Computed values

Within PBEsol, Ga2SbSe4 (I4/m) (on the lattice of Ga2SbS4) is found to have a DOS near E_F (about ±0.2 eV) of 0.484 states/eV per atom.
NiLi7 (Fm-3m) (keeping the NiAg7 lattice) was studied in OFR2, where its DOS near E_F (about ±0.2 eV) equals 0.434 states/eV per atom and its largest on-site spin moment equals 0.020 Bohr magnetons.
Within r²SCAN+SOC, TaGa2Al3 (P-4m2) (keeping the HfGa2Al3 lattice) is found to have a DOS near E_F (about ±0.2 eV) of 0.406 states/eV per atom.
Pt4Pb (I4/m) was studied in LDA, where its DOS near E_F (about ±0.2 eV) equals 0.774 states/eV per atom.